Computed values

[r2SCAN] amorphous mixed oxide of indium, gallium and zinc in the atomic proportions 3:2:1, O atom (bonded to 1 In and 2 Ga; 2.50 Å from the defect) at an O vacancy (charge +2; the missing O was bonded to 1 In and 2 Ga; nearest metals In at 1.9 Å, Ga at 2.2 Å, Ga at 2.7 Å, Ga at 3.4 Å and Ga at 3.5 Å) (remark: such values missed their lab check; a learned potential made the glass; includes a lasting rearrangement of the glass): ¹⁷O NMR quadrupolar coupling parameter C_Q = 5.02 MHz, ηQ = 0.62
[transition-state theory with Eckart tunneling on ωB97M-V//ωB97X-D3(BJ)] gas-phase conversion of RuOF4 to RuO(OOH)F3 via protonolysis by H2O2 with release of HF (remark: this method missed its lab check on rates): log10 of the high-pressure-limit rate constant (cm³ molecule⁻¹ s⁻¹) at 100 °C = -15.2, log10 of the high-pressure-limit rate constant (cm³ molecule⁻¹ s⁻¹) at 200 °C = -15.0, log10 of the high-pressure-limit rate constant (cm³ molecule⁻¹ s⁻¹) at 300 °C = -14.8, log10 of the high-pressure-limit rate constant (cm³ molecule⁻¹ s⁻¹) at 400 °C = -14.6
[r2SCAN ΔSCF] α-Ge, interstitial Li atom neighboring a substitutional Ga atom, at the measured lattice, charge 0, atom: Ge with 3 Ge at 2.44 to 2.48 Å, 1 Ga at 2.47 Å and 1 Li at 2.78 Å, 2.5 Å from the defect (remark: such values missed their lab check; one k-point can split like atoms by about 0.3 eV): Ge 2p core-level binding energy shift from the defect-free crystal = -0.22 eV, Ge 2p initial-state CLS vs. defect-free bulk = -0.20 eV, core-hole screening component of the germanium 2p XPS chemical shift vs. the defect-free crystal = -0.02 eV
[r2SCAN] Al3Pd2 [P-3m1, No. 164], mode I cleavage on (10-10), D5_13 structure, cut at an interplanar spacing of 1.22 Å, one fracture surface Al-terminated, the other terminated by both Pd and Al: energy per unit area to pull the two half-crystals rigidly apart by 0.15 Å = 0.091 J/m2, energy per unit area to pull the two half-crystals rigidly apart by 0.3 Å = 0.305 J/m2, energy per unit area to pull the two half-crystals rigidly apart by 0.45 Å = 0.583 J/m2, energy per unit area to pull the two half-crystals rigidly apart by 0.6 Å = 0.887 J/m2, energy per unit area to pull the two half-crystals rigidly apart by 0.8 Å = 1.288 J/m2, energy per unit area to pull the two half-crystals rigidly apart by 1.05 Å = 1.742 J/m2
[PBEsol] anatase-phase TiO2 in which 2 La and 1 W replace Ti atoms in a cell of 16 formula units, lowest-energy configuration found, zero stress, space group P1, axes of the ideal anatase cell with a ≤ b (remark: the same calculation in PBEsol on the r2SCAN+rVV10 structure missed its lab check): ε∞,aa = 6.18, relative permittivity at optical frequencies for E ∥ b = 6.00, c-axis electronic dielectric constant = 5.57
[HSE06] monoclinic HfO2, Pd-on-Hf substitution, charge +2, spin 1, about C1 symmetry, nucleus: O with 3 Hf at 2.06 to 2.12 Å, 4.68 Å from the atom with the most spin: isotropic ¹⁷O hyperfine constant A_iso = -6.55 MHz, axial component of the ¹⁷O hyperfine tensor, (A∥ − A_iso)/2 = -7.79 MHz, ¹⁷O CQ = -0.77 MHz, quadrupolar asymmetry parameter ηQ = 0.88, N↑ − N↓ in the atom's Voronoi cell = 0.091 electrons, PAW-sphere s spin population of the atom = 0.002 electrons
[HSE06] N_O with added H near the a-HfO2/a-In2O3 interface, 0.6 Å into the a-In2O3 from interface 1 (remark: one site in one model): net magnetic moment (spin only) in charge state +2 = 0.00 μB
[DD-PBE0 on r2SCAN geometries] an extra Ir atom in amorphous Zn2SiO4, charge +2, Fermi level at mid-gap, mean over cells' lowest sites (remark: not checked against measurements; a learned potential made the glass): solution energy relative to an isolated Ir atom = -5.12 eV
[optB88-vdW//rev-vdW-DF2] elementary step CH4* + * → CH3* + H* on NiAl(100) with Al termination (remark: the same calculation in rev-vdW-DF2 missed its lab check): activation energy (Ea) relative to the adsorbed reactant state = 0.96 eV, TS energy vs. gas-phase reactant = 0.82 eV
[PW6B95-D3(BJ)//ωB97X-D3(BJ)] gas-phase conversion of Ta(CH3)Cl4 to TaCl5 via protonolysis by HCl with release of CH4 (remark: the same calculation in ωB97M-V missed its lab check on activation energies): activation enthalpy ΔH‡ at 298 K for the singlet pathway from isolated reactants = 24.4 kJ mol⁻¹
[ωB97M-V//ωB97X-D3(BJ)] gas-phase dissociation Hf(allyl)(NMe2)3⁺ → Hf(allyl)(NMe2)2 + NMe2⁺ (rearranged) (remark: not checked against measurements): dissociation energy at 0 K = 2.66 eV
[r2SCAN] MgZnO2 [Pmc21], Cd on Mg's site, an ordered alloy: cadmium Bader net charge at a total defect charge of 0 = 1.19 e
[HSE06] H-decorated N dangling bond with two Si neighbours near the interface of Si3N4 on the polar surfaces of Al0.25Ga0.75N, 5.3 Å deep in a-Si3N4 beyond interface no. 1 (metal-polar Al0.25Ga0.75N(0001)) (remark: one site in one model; a lower structure may be missing; a form with H as a separate proton is probably lower; not checked against measurements): binding energy with respect to atomic H (positive = exothermic binding), q = 0 → 0 = 4.45 eV, binding energy relative to an isolated H atom (positive if bound) with the Fermi level at the valence band maximum of Al0.25Ga0.75N = 2.46 eV
[r2SCAN+rVV10] bare Mo(110), band of the C-H stretch of CH3 bonded to Mo and Si (the higher in wavenumber of 2 such; 2 modes per cell) at the reacting site after the step SiMe3(NMe2) → SiMe3* + NMe2*, 1.1 nm² cell (remark: the product may have lower forms): d_avg of the bonds involved in the stretching mode = 1.094 angstrom, Cartesian interatomic force constant along the bond = 30.1 eV/Å²
[DD-PBE0 on HSE06 geometries] monoclinic ZrO2 [P21/c, No. 14], vacant O site neighboring a Ga-on-Zr substitution, charge +2, spin 1/2, on the O site with 3 Zr at a mean 2.09 Å, about C1 symmetry, nucleus: Zr with 6 O at 2.02 to 2.20 Å, 2.18 Å from the atom with the most spin (remark: the isotropic part is numerically unsure by about 3 MHz; the isotropic part lacks core polarization): ⁹¹Zr isotropic hyperfine coupling constant = 12.7 MHz
[r2SCAN] amorphous oxide of In and Zn in the atomic ratio 2:1, In atom (bonded to 6 O; 3.85 Å from the defect) at an O vacancy holding one H (charge -1; as H on metal; the missing O was bonded to 2 In and 1 Zn; nearest metals In at 1.4 Å, In at 2.0 Å, Zn at 3.1 Å, Zn at 3.2 Å and In at 3.7 Å) (remark: such values missed their lab check, which had only other elements; a learned potential made the glass; metals trap two of the electrons, and in HSE06 such forms are almost never as stable as charge +1; includes a lasting rearrangement of the glass): QCC C_Q for In-115 = -101 MHz, ηQ = 0.86